Calculated properties

Within LDA, CsRbFeH4 (I-4m2) (remark: doubtful: it includes the strain energy of another functional's geometry) is found to have an E$_f$ of -0.01 eV per atom.

Ba4Ta2O9 (P63/m) was studied in r²SCAN, where its E$_f$ equals -3.27 eV per atom.

Within r²SCAN, Cd$_2$Hg$_4$Zn$_6$Te$_9$Se$_3$ (Fmm2) is found to have an E$_f$ of -0.47 eV per atom.

Within HSE06, SrCaGeS$_4$ (Fdd2) is found to have an E$_f$ of -1.49 eV per atom.

Ag$_2$Fe$_2$Rh$_8$Al$_3$Ga (I4/mmm) was studied in r²SCAN (remark: doubtful: it includes the strain energy of another functional's geometry), where its E$_f$ equals -0.50 eV per atom.

Within HSE06, Zr$_4$SnC$_2$Sb (P$\bar{6}$m2) (remark: doubtful: it includes the strain energy of another functional's geometry) is found to have an E$_f$ of -0.93 eV per atom.

Within r2SCAN+rVV10, barium strontium platinum telluride (BaSrPt$_2$Te$_2$) (Imm2) is found to have an E$_f$ of -1.25 eV per atom.

In$_2$Al$_4$N$_3$P$_3$ (Cm) was studied in OFR2 (remark: doubtful: it includes the strain energy of another functional's geometry), where its E$_f$ equals -0.41 eV per atom.

Within PET-MAD-S 1.6 (machine-learned potential), rubidium tungsten chloride (RbWCl$_6$) (R$\bar{3}$m) is found to have an E$_f$ of -1.37 eV per atom.

silver gold oxide (AgAuO$_3$) (Cc) was studied in SevenNet-l3i5 (machine-learned potential), where its E$_f$ equals 0.00 eV per atom.

Within rVV10, TiMo$_3$S$_4$Se$_2$Te$_2$ (Cm) is found to have an E$_f$ of -0.72 eV per atom.

ordered Mg$_{0.25}$Zn$_{0.75}$O (I4/mmm) was studied in HSE06, where its E$_f$ equals -1.76 eV per atom.

Within MS0, Be$_2$Hf intermetallic (P6/mmm) (remark: doubtful: it includes the strain energy of another functional's geometry) is found to have an E$_f$ of -0.17 eV per atom.

Within HSE06, Ba$_2$MgGe$_2$O$_7$ (P$\bar{4}$2$_1$m) is found to have an E$_f$ of -2.47 eV per atom.

Within vdW-DF, Li$_{12}$As$_2$BiP (Imm2) is found to have an E$_f$ of -0.70 eV per atom.

D019 WIr$_3$ was studied in LDA (remark: doubtful: it includes the strain energy of another functional's geometry), where its E$_f$ equals -0.35 eV per atom.

Within PET-MAD-S 1.6 (machine-learned potential), Ag$_2$Al$_3$ intermetallic (R$\bar{3}$m) is found to have an E$_f$ of -0.03 eV per atom.

Within HSE06+D3(BJ), palladium niobium telluride (PdNb$_2$Te$_6$) (C2/m) (remark: doubtful: it includes the strain energy of another functional's geometry) is found to have an E$_f$ of -0.48 eV per atom.

Within r2SCAN+rVV10, Ba2HfS2Se2 (I4/mmm) is found to have an E$_f$ of -2.25 eV per atom.

Within r²SCAN, W2Fe3P (P63/mmc) is found to have an E$_f$ of -0.09 eV per atom.

Bi$_3$AsSe$_3$ (P2$_1$/m) was studied in HSE06, where its E$_f$ equals -0.24 eV per atom.

Lu2GeTe (I-42d) was studied in HSE06, where its E$_f$ equals -0.71 eV per atom.

Within HSE06, AgCu4Al3 (P3m1) (remark: doubtful: it includes the strain energy of another functional's geometry) is found to have an E$_f$ of 0.00 eV per atom.

Within r²SCAN, arsenopyrite-type FeAsSe is found to have an E$_f$ of -0.21 eV per atom.